Computed values

the gas-phase ion-pair formation e⁻ + SO2Br → SOBr⁺ + O⁻ + e⁻
functional: CCSD(T)//ωB97X-D3(BJ)
remark: not checked against measurements
minimum energy thermochemically required for the reaction at 0 K: 11.61 eV

Si3Ge (P-4m2) with As on 12.5% of the Ge sites (1.5×10²¹ cm⁻³), ordered alloy, periodic array of neutral dopants, at the undoped r2SCAN lattice, no spin-orbit coupling
functional: HSE06 on r²SCAN geometries
remark: this method missed its lab check; the sampled k-points may miss some valleys
optical effective mass of the undoped host with the same number of electrons added in a jellium background: 0.438 m_0
unscreened free-carrier plasma energy of the undoped crystal with as many electrons and a uniform neutralising background: 2.18 eV

polar Pca2₁ HfO₂ containing In on 6.25% of cation sites together with compensating O-site vacancies on 1.56% of O sites, (001) film at -2% biaxial strain, one quasi-random Hf30In2O63 cell, single domain, axis 1 the long one and 3 along the polarization as counted from fluorite
functional: DFT (PBEsol)
remark: not checked against measurements
elastic stiffness constant C11: 436 GPa
elastic stiffness constant C22: 396 GPa
elastic stiffness constant C33: 419 GPa
elastic stiffness constant C23: 152 GPa
elastic stiffness constant C13: 144 GPa
elastic stiffness constant C12: 196 GPa

single interstitial W atom in a-NbN, relaxed from the largest voids, mean over sites
functional: PBEsol on r²SCAN geometries
remark: not checked against measurements; a learned potential made the glass; the glass settled further at some sites
formation energy in the W-rich limit (bulk W reference): 0.92 eV

reduced-density amorphous InGaZnO₄ (ρ = 5.24 g cm⁻³), O atom (bonded to 2 Ga and 1 Zn at 1.86 to 1.96 Å), defect-free, quenched sample 8
functional: r²SCAN with semicore states
remark: such values missed their lab check; a learned potential made the glass
¹⁷O C_Q: 4.95 MHz

gaseous TaOI, name: iodooxotantalum
functional: PBE0-D3(BJ)//ωB97X-D3(BJ)
remark: not checked against measurements; a ground state's spin is unsure
IE_v: 7.88 eV
adiabatic ionisation potential (AIP): 7.70 eV
electron affinity (adiabatic): 1.78 eV

CH₃C(CH₂)CH₂* → TMM* + H* on the Ru(101̄1) surface, tmm: trimethylenemethane
functional: RPBE//rev-vdW-DF2
activation barrier relative to the adsorbed reactant: 0.56 eV

gas-phase DEA reaction H₂SO₄ + e⁻ → HOSO₃ + H⁻, parent molecule: sulfuric acid
functional: CCSD(T)//ωB97X-D3(BJ)
remark: not checked against measurements
minimum energy thermochemically required for the reaction at 0 K: 3.97 eV

gaseous RuO(OH)2, name: dihydroxooxoruthenium
functional: ωB97M-V//ωB97X-D3(BJ)
remark: not checked against measurements; a ground state's spin is unsure
IE_v: 9.68 eV
adiabatic ionisation potential (AIP): 9.30 eV
vertical electron affinity EA_v: 1.95 eV
electron affinity (adiabatic): 2.15 eV

cleavage reaction N₂H₄(a) → 2 NH₂(a) on the CH₂CHCH₂-covered Rh(111) facet (3.0 CH₂CHCH₂ per square nanometre), 1.01 nm² cell
functional: r²SCAN+rVV10//rev-vdW-DF2
remark: not checked against measurements; the slab's lower magnetic state isn't used
ΔE of reaction with adsorbates at infinite separation: -1.59 eV

a free-standing (-111) film of 6 cation layers cut from monoclinic (P21/c) HfO2, bare, doped with 1 Y for Hf and 1 interstitial H per 44 Å² cell, dopants in the middle layers
functional: r²SCAN+rVV10
remark: not checked against measurements
solution energy (taking up bixbyite Y2O3 and H2O and giving off monoclinic HfO2): 0.113 eV per Y
magnitude of the doping-induced change in the vacuum-level step: 0.13 eV

an O vacancy in a stack of monoclinic HfO2(010) between Mo(110) electrodes, 2.2 Å from the electrode's outer plane at interface 2, at a site bonded to 2 Hf + 1 Mo, 9.4×10¹³ per cm²
functional: LAK
remark: one site in one model
number of electrons transferred from the defect to the electrode (Bader): 0.79